First-principles data

1. regular As-As bond with an added N atom near the Al2O3/As-terminated In0.5Ga0.5As(001) interface, top interface Al2O3/In0.5Ga0.5As(001) with As termination, no. 1, 1.2 Å on the In0.5Ga0.5As side: DFT-r2SCAN (remark: one site in one model; a metastable level in HSE06; includes a wider rearrangement of the stack; the same calculation in HSE06 missed its lab check) defect transition level (+1/0) above E_V of In0.5Ga0.5As 0.01 eV